First-principles data

[harmonic transition-state theory on optB88-vdW//rev-vdW-DF2] Langmuir–Hinshelwood reaction between C₆H₆* and O* giving cyclo[CCHCHCHCHCH]* and OH* on Mo(111) (remark: the same calculation in rev-vdW-DF2 missed its lab check on barriers): base-10 logarithm of the per-site forward rate constant in s⁻¹ at 200 °C and unit coverages = 0.5, base-10 logarithm of the per-site forward rate constant in s⁻¹ at 300 °C and unit coverages = 2.7, base-10 logarithm of the per-site forward rate constant in s⁻¹ at 400 °C and unit coverages = 4.2, log10 of the reverse rate coefficient in s⁻¹ per surface site at 300 °C, for unit coverages of the reacting species = 8.8
[harmonic transition-state theory on r2SCAN+rVV10//rev-vdW-DF2] the reaction Ru(C2H5)Cp(CO)2* → Ru(C2H4)Cp(CO)2* + H* on Ru(0001) precovered with 10.1 H per nm², 1.59 nm² cell (remark: the same calculation in rev-vdW-DF2 missed its lab check on clean surfaces' barriers; the search may have missed a lower arrangement of the layer; may be too fast, as any rise to the separated fragments isn't counted): log10 of the forward rate constant in s⁻¹ at 200 °C = 5.4, log10 of the forward rate constant in s⁻¹ at 300 °C = 6.6, log10 of the forward rate constant in s⁻¹ at 400 °C = 7.4, decadic logarithm of the reactive sticking coefficient at 300 °C in the absence of blocking by the layer = 0.0
[harmonic transition-state theory on optB88-vdW//rev-vdW-DF2] the reaction BH2OC(CF3)(CHC(CF3)(O))* → hfac* + BH2* on Rh(111), hfac: hexafluoroacetylacetonate (remark: the same calculation in rev-vdW-DF2 missed its lab check on barriers; a bond is so stretched that an adsorbate may be little more than its pieces; the barrier may be far too high, as the path may not begin at the reactant's lowest pose): log10 of the forward rate constant in s⁻¹ at 200 °C = 5.6, log10 of the forward rate constant in s⁻¹ at 300 °C = 6.8, log10 of the forward rate constant in s⁻¹ at 400 °C = 7.7
[harmonic transition-state theory on RPBE//rev-vdW-DF2] CCCCC(a) → CCCC(a) + C(a) on the iridium (211) surface: log10 of the forward rate constant in s⁻¹ at 200 °C = -2.5, log10 of the forward rate constant in s⁻¹ at 300 °C = 0.2, log10 of the forward rate constant in s⁻¹ at 400 °C = 2.0, log10 of the reverse rate coefficient in s⁻¹ per surface site at 300 °C, for unit coverages of the reacting species = -0.2
[harmonic transition-state theory on optB88-vdW//rev-vdW-DF2] reaction cyclo[CH₂CH₂CH₂CH₂CH₂CH₂]* → cyclo[CH₂CH₂CH₂CH₂CH₂CH]* + H* on Si-terminated Mo₃Si(110) (remark: the same calculation in rev-vdW-DF2 missed its lab check on barriers; the barrier may be too low, as DFT didn't follow the whole path): log10 of the forward rate constant in s⁻¹ at 200 °C = -0.5, log10 of the forward rate constant in s⁻¹ at 300 °C = 1.7, log10 of the forward rate constant in s⁻¹ at 400 °C = 3.3, log10 of the reverse rate coefficient in s⁻¹ per surface site at 300 °C, for unit coverages of the reacting species = 4.6, log10 of the reaction probability per gas-surface collision at 300 °C = -8.6